## Sn3InAg8 in Imm2, orthorhombic
SevenNet-0 (machine-learned potential) results
shear modulus (Hill average): 8.71 GPa
Young's modulus (Hill average): 25.00 GPa
highest zone-centre vibration of the computed cell: 125.1 cm⁻¹
energy of mixing from Ag2In and Ag2Sn in the Cmcm structure: -1.868 meV/atom
Poisson's ratio (Hill average): 0.435
longitudinal speed of sound in a polycrystal: 2.892 km/s

## CaGeF6 in Fm-3m, cubic, under 4 GPa
HSE06+BSE results
binding energy of the lowest direct exciton: 3.062 eV
energy of the lowest bright exciton: 7.008 eV
refractive index at 589 nm with excitons: 1.442

## AgYO2 in P6_3/mmc, hexagonal, under 16 GPa
DFT-HSE06 results
calculated band gap: 4.1 eV

## Ba3Ca2As4 in C2/m
DFT-PBEsol results
formation energy: -1.1 eV/atom

## TlNaS in P4/nmm
vdW-DF3-opt2 results
remark: doubtful
hole mass (harmonic mean over directions): 0.670 m_e

## Al2Ga3InSb6 in P3m1, trigonal
PET-OMat-S (machine-learned potential) results
bulk modulus: 42 GPa

## MgSbSe2I in C2/m, +1.6% uniaxial strain along [100], other dimensions held
DFT-r2SCAN results
energy relative to the unstrained cell: 1.022 meV/atom
uniaxial stress, positive in tension: 0.702 GPa

## VTi5C3 in P31m, trigonal
HSEsol results
calculated band gap: 0.0 eV

## Al4N3P in Cm, monoclinic
PET-MAD-S 1.6+D3(BJ) (machine-learned potential) results
shear modulus (Hill average): 96.15 GPa
Young's modulus (Hill average): 240.4 GPa
Poisson's ratio (Hill average): 0.250
Vickers hardness (empirical estimate): 14.52 GPa
longitudinal speed of sound in a polycrystal: 9.739 km/s
transverse speed of sound in a polycrystal: 5.624 km/s

## VLi5O5 in C2/m, monoclinic
vdW-DF-cx results
formation energy: -2.3 eV/atom

## BaSe2Te in Cc, monoclinic
DFT-PBEsol results
calculated band gap: 1.4 eV

## HfTiP in P4/nmm
DFT-PBEsol results
density of states within about 0.4 eV of the Fermi level: 0.524 states/eV per atom
highest zone-centre vibration of the computed cell: 400.1 cm⁻¹

## AlGaZnS2O2 in C2, monoclinic, (001) plane strained biaxially by -1%
DFT-HSE06 results
volume: 16 Å³/atom

## AgY2Ge in Amm2, orthorhombic
DFT-PBEsol results
lowest optical phonon at the zone centre (negative if imaginary): 86.30 cm⁻¹

## B2NP in P-4m2
PET-OMAD-S (machine-learned potential) results
shear modulus (Hill average): 196.7 GPa
Young's modulus (Hill average): 461.2 GPa
elastic constant C11: 478.7 GPa
elastic constant C12: 66.07 GPa
elastic constant C13: 136.7 GPa
elastic constant C33: 479.3 GPa

## AgInTe2 in I-42d
evGW0@r²SCAN results
calculated band gap: 0.9 eV
experiment: band gap 0.96 eV (chalcopyrite)

## CdAs2 in I4_122, tetragonal
PET-OMAD-S (machine-learned potential) results
elastic constant C44: 29.79 GPa
Poisson's ratio (Hill average): 0.303

## CoCr2 in Fd-3m, cubic, (111) plane strained biaxially by -1.5%
mBEEF results
energy relative to the unstrained cell: 6.730 meV/atom
mean in-plane stress, positive in tension: -6.578 GPa

## Ag4Al in I4/m
DFT-PBEsol results
formation energy: -0.1 eV/atom

## ordered AlP0.6As0.4 in Imm2, orthorhombic
DFT (LDA) results
formation energy: -0.6 eV/atom

## PdMoNb in P4/nmm, tetragonal, (001) plane strained biaxially by +1%
DFT-HSE06 results
remark: without LO-TO splitting
highest zone-center phonon: 278 cm-1

## ZrCs2Br5I in I4mm, tetragonal
DFT (LDA) results
remark: doubtful
electron effective mass: 1.47 m_e

## PbSn2SiO8 in Cmmm, orthorhombic
r²SCAN+rVV10 results
volume: 11 Å³/atom

## MgCu2Ga in P4/mmm
DFT-HSE06 results
remark: without LO-TO splitting
highest zone-center phonon: 287 cm-1